DFT results

Formula, System, Theory, Remark, Result
"rutile TiO2, clean (110) surface", "ordered monolayer of the carboxylic acid C13H26O2 (R-COOH → RCOO* + H*, R = dodecyl, H* on a surface anion), 3.49 molecules per nm², 2 per cell", r²SCAN+rVV10 on rev-vdW-DF2 geometries, this kind of calculation missed its lab check; sensitive to the slab's thickness; such changes were mostly too negative, coating-induced work function change Δφ from the vacuum level shift under flat-band conditions -1.31 eV
clean copper (110) surface, "ordered monolayer of the carboxylic acid C9H18O2 (R-COOH → RCOO* + ½ H2, R = octyl), 3.72 molecules per nm², 1 per cell", optB88-vdW on rev-vdW-DF2 geometries, this kind of calculation missed its lab check; such changes were mostly too negative; noisy by about 0.05 eV; a thicker slab binds a little more weakly, Φ_coated − Φ_uncoated -0.25 eV
"rutile GeO2, clean (110) surface", "ordered monolayer of the sulfonic acid C18H38O3S (R-SO3H → RSO3* + H*, R = octadecyl, H* on a surface anion), 2.8 molecules per nm², 1 per cell", r²SCAN+rVV10 on rev-vdW-DF2 geometries, this kind of calculation missed its lab check; sensitive to the slab's thickness; such changes were mostly too negative, coating-induced work function change Δφ from the vacuum level shift under flat-band conditions -1.96 eV
clean AlN(10-10), "ordered monolayer of the phosphonic acid C6H7O3P (R-PO(OH)2 → RPO3H* + H*, R = phenyl, H* on a surface anion), 3.24 molecules per nm², 1 per cell", rev-vdW-DF2, "this kind of calculation missed its lab check; such changes were mostly too negative; protons moved, so the layer isn't quite the equation's product", coating-induced work function change Δφ from the vacuum level shift under flat-band conditions 0.67 eV